Calculated properties

We ran PBEsol on (Sc, Ta) co-doped SrTiO3 perovskite (1 Sc and 1 Ta on Ti sites per 8 f.u.) (lowest arrangement found, stress-free, space group P1, pseudocubic axes a ≤ b ≤ c) (remark: not checked against measurements; functionals give different space groups; the cell is polar, so this may be a frozen ferroelectric's response; omits the quantum motion that keeps real SrTiO3 non-polar; includes local shifts around the defects) and found that its polarization estimated from nominal ionic charges is 12.8 μC/cm².

We ran r2SCAN+rVV10 on perovskite CaTiO3 with 4 Ti replaced by Sn in a supercell of 8 formula units (one quasi-random cell, stress-free, space group P1, pseudocubic axes a ≤ b ≤ c) (remark: not checked against measurements; the cell is polar, so this may be a frozen ferroelectric's response; includes local shifts around the defects) and found that its polarization estimated from nominal ionic charges is 5.7 μC/cm².

We ran r2SCAN+rVV10 on RP-structured Sr3Ti2O7 ((001) film at +3% biaxial strain, space group Cmc21, the ideal Ruddlesden-Popper cell's axes a ≤ b) (remark: not checked against measurements; the cell is polar, so this may be a frozen ferroelectric's response) and found that its polarization estimated from nominal ionic charges is 19.8 μC/cm².

We ran PBEsol on rutile-phase TiO2 with 2 substitutional Hf on the Ti sublattice per 8-formula-unit supercell (one quasi-random cell, stress-free, space group P1, the ideal rutile cell's axes a ≤ b) (remark: not checked against measurements; the cell is polar, so this may be a frozen ferroelectric's response; undoped rutile TiO2 comes out much too soft; includes local shifts around the defects) and found that its polarization estimated from nominal ionic charges is 12.3 μC/cm².

We ran LDA on perovskite SrTiO3 with 4 Ca for Sr in 8 formula units (one quasi-random cell, (001) film at +2% biaxial strain, space group Pm, pseudocubic axes a ≤ b) (remark: not checked against measurements; the perovskite cell's tilts and polarity may come from its cation order; for one orientation of the dopants; the cell is polar, so this may be a frozen ferroelectric's response; omits the quantum motion that keeps real SrTiO3 non-polar; includes local shifts around the defects) and found that its polarization estimated from nominal ionic charges is 34.4 μC/cm².

When perovskite BaTiO3 with 6 Ca for Ba in 8 formula units (one quasi-random cell, stress-free, space group P42mc, pseudocubic axes a ≤ b ≤ c) is calculated with LDA (remark: not checked against measurements; the perovskite cell's tilts and polarity may come from its cation order; the cell is polar, so this may be a frozen ferroelectric's response; includes local shifts around the defects), the polarization estimated from nominal ionic charges is 27.7 μC/cm².

We ran LDA on Al-doped rutile TiO2 with 2 Al replacing Ti and 1 O vacancy per 16 formula units (lowest arrangement found, (100) film at +2% biaxial strain, space group P1, the ideal rutile cell's axes) (remark: not checked against measurements; the rutile cell can't hold a distortion that may lower it; the cell is polar, so this may be a frozen ferroelectric's response; undoped rutile TiO2 comes out much too soft; includes local shifts around the defects) and found that its polarization estimated from nominal ionic charges is 12.6 μC/cm².

We ran LDA on SrTiO3 perovskite ((001) film at -3% biaxial strain, space group I4cm, pseudocubic axes a ≤ b) (remark: not checked against measurements; the cell is polar, so this may be a frozen ferroelectric's response; omits the quantum motion that keeps real SrTiO3 non-polar) and found that its polarization estimated from nominal ionic charges is 17.0 μC/cm².

When rutile TiO2 ((100) film strained 25% of the way to the lattice of RuO2, space group Pnnm, the ideal rutile cell's axes) is calculated with LDA (remark: not checked against measurements; functionals disagree on whether it's polar; undoped rutile TiO2 comes out much too soft), the polarization estimated from nominal ionic charges is 0.0 μC/cm².

When TiO2:W,N (rutile, 1 W_Ti + 2 N_O in 8 f.u.) (lowest arrangement found, stress-free, space group Cm, the ideal rutile cell's axes a ≤ b) is calculated with PBEsol (remark: not checked against measurements; the cell is polar, so this may be a frozen ferroelectric's response; undoped rutile TiO2 comes out much too soft; includes local shifts around the defects), the polarization estimated from nominal ionic charges is 21.6 μC/cm².

When perovskite-phase CaTiO3 with Nb occupying 1 of the Ti sites and N occupying 1 of the O sites in 8 formula units (lowest arrangement found, stress-free, space group P1, pseudocubic axes a ≤ b ≤ c) is calculated with PBEsol (remark: not checked against measurements; functionals disagree on how polar it is; the cell is polar, so this may be a frozen ferroelectric's response; includes local shifts around the defects), the polarization estimated from nominal ionic charges is 12.5 μC/cm².

When perovskite SrTiO3 with 1 In for Ti and 1 interstitial H in 4 formula units (lowest arrangement found, stress-free, space group P1, pseudocubic axes a ≤ b ≤ c) is calculated with r2SCAN+rVV10 (remark: not checked against measurements; the cell is polar, so this may be a frozen ferroelectric's response; omits the quantum motion that keeps real SrTiO3 non-polar; includes local shifts around the defects), the polarization estimated from nominal ionic charges is 13.5 μC/cm².

When a coherent, periodic (111) multilayer of perovskite-phase SrTiO3 and CaHfO3 (2 and 2 cation planes in turn, stress-free, space group R3, pseudocubic axes a ≤ b ≤ c) is calculated with LDA (remark: not checked against measurements; the cell is polar, so this may be a frozen ferroelectric's response; omits the quantum motion that keeps real SrTiO3 non-polar), the polarization estimated from nominal ionic charges is 30.4 μC/cm².

We ran PBEsol on (N, F) co-doped SrTiO3 perovskite (1 N and 1 F on O sites per 8 f.u.) (lowest arrangement found, stress-free, space group P1, pseudocubic axes a ≤ b ≤ c) (remark: not checked against measurements; functionals disagree on how polar it is; the cell is polar, so this may be a frozen ferroelectric's response; its symmetry isn't settled; omits the quantum motion that keeps real SrTiO3 non-polar; includes local shifts around the defects) and found that its polarization estimated from nominal ionic charges is 11.2 μC/cm².

When lutetium-doped TiO2 anatase with interstitial hydrogen (1 Lu in place of Ti and 1 H_int in 8 formula units) (lowest arrangement found, stress-free, space group Cm, the ideal anatase cell's axes a ≤ b) is calculated with PBEsol (remark: not checked against measurements; the cell is polar, so this may be a frozen ferroelectric's response; includes local shifts around the defects), the polarization estimated from nominal ionic charges is 4.4 μC/cm².

We ran LDA on a (110) superlattice of rutile TiO2 and HfO2 (3 and 1 cation planes in turn, stress-free, space group Pm, the ideal rutile cell's axes a ≤ b) (remark: not checked against measurements; the rutile cell can't hold a distortion that may lower it; the cell is polar, so this may be a frozen ferroelectric's response; its symmetry isn't settled; undoped rutile TiO2 comes out much too soft) and found that its polarization estimated from nominal ionic charges is 7.0 μC/cm².